{"formula": "α-quartz SiO2(10-10) with 7.6 vicinal silanols per nm²", "case": "etch step (*O)2SiF2 + HCl(g) → (*O)SiClF2 + *OH (HCl breaking the Si-O back bond; once the site has reacted with 1 HF), 1.31 nm² cell", "xc": "RPBE//r2SCAN+rVV10", "remark": "not checked against measurements", "ΔE_ads prior to reaction (< 0 when bound) [eV]": -0.13, "energy change on forming the product from the separated reactants [eV]": 0.63, "reaction energy at the most favourable site found (product relative to separated reactants) [eV]": 0.26}
{"formula": "bare Co(0001)", "case": "reaction BH3 → BH2* + H* (dissociative adsorption), 0.84 nm² cell", "xc": "r2SCAN+rVV10", "remark": "not checked against measurements", "adsorption energy of the reactant before it reacts (negative values mean binding) [eV]": -2.41, "E(product) − E(separated reactants) [eV]": -2.34, "reaction energy relative to the separated reactants, product at the best site found [eV]": -2.40}